DFT-PBEsol predicts that Al1 Ca1 Ga3 N6 Th1 (P1, #1) has a volume per atom of 13 Å³ per atom.
r²SCAN+rVV10 predicts that K1 O3 W1 (Pm-3m, #221) has a volume per atom of 12 Å³ per atom.
DFT-r2SCAN predicts that Ge1 N1 Na1 (P6_3mc, #186) has a volume per atom of 14 Å³ per atom.
DFT-r2SCAN predicts that Ir2 Sn3 (P6_3/mmc, #194) has a volume per atom of 21 Å³ per atom.